Calculated properties

According to AMSET without the carriers' screening of phonons (r2SCAN's bands fitted to HSE06's, with spin-orbit coupling), CuTeSeI in P2_1/c, No. 14 (temperature: 600, bands: hse06, carriers: holes, doping: 19) has a Seebeck coefficient calculated with AMSET at 600 K and a hole concentration of 10¹⁹ cm⁻³ of 551 μV K⁻¹, a peak thermoelectric power factor (PF) for holes calculated with AMSET at 600 K of 10.3 μW/(cm K²), a peak thermoelectric power factor (PF) for holes along the most favorable axis calculated with AMSET at 600 K of 12.5 μW/(cm K²), an AMSET p-type PF_best/PF_worst at 600 K and the optimal doping for the best axis of 1.7 and a p-type zT_max at 600 K for an assumed κ_lat of 0.50.

At the r2SCAN+U level, CuNi3O4 (copper nickel oxide) in I4/mmm, No. 139 shows a formation enthalpy of -1.08 eV atom⁻¹.

According to r2SCAN meta-GGA, a (10-10) slab of Cs2TiMo3O12 (cesium titanium molybdenum oxide) in P321, No. 150 has an ionization potential (IP) of 8.32 eV.

According to Boltzmann equation in PET-OMat, on a structure that the potential relaxed and DFT didn't, MgO (magnesium oxide) in Fm-3m, No. 225 (temperature: 300, grain: 20) has a direction-averaged κL for 20 nm grains at 300 K from the phonon BTE with an MLIP of 17.01 W/m·K.

According to derived from AMSET without the carriers' screening of phonons (r2SCAN's bands fitted to HSE06's, with spin-orbit coupling), and from the phonons' Boltzmann equation (r2SCAN), Cu2BeSiSe4 in I-42m has a peak p-type ZT at 600 K with the lattice thermal conductivity scaled from 300 K of 0.24.

At the r2SCAN meta-GGA level, NiGe2 (nickel germanide) in Pnnm, No. 58 shows a density ρ of 7.37 g/cc, a cohesive energy per atom of 4.20 eV atom⁻¹ and a total DOS at the Fermi energy of 0.346 per eV per atom.

At the r2SCAN+rVV10 level, Ba(BrO3)2·H2O in Cc, No. 9 shows a total magnetic moment per atom of 0.00 Bohr magnetons per atom.

According to r2SCAN+rVV10, Sr2HgSbO6 in C2/m, No. 12 (remark: the magnetic order is undecided) has a largest local moment of 0.20 μB and a volume magnetization μ0M of 0.00 T.

According to r2SCAN+rVV10, Ca2AgBiTe4 (calcium silver bismuth telluride) in Cmmm, No. 65 has a density ρ of 6.14 g/cc, an energy above the lowest-energy combination of other phases of 33 meV per atom and a cohesive energy per atom of 3.55 eV atom⁻¹.

At the phonons at Γ and the response to a field (r2SCAN+rVV10) level, Ba4In2Te2Se5 in P4/mbm, No. 127 shows an ε_static as supplied to AMSET of 13.5 and an effective polar optical phonon energy of 19 meV.

According to r2SCAN meta-GGA, SmPd5Ag4 in Cmmm has a r2SCAN square-wire resistivity ρ (w = 8 nm, T = 300 K) of 20.8 μΩ cm.

According to r2SCAN meta-GGA, ZrNb6S8 (zirconium niobium sulfide) in P-6m2, No. 187 has a total magnetic moment per atom of 0.00 Bohr magnetons per atom.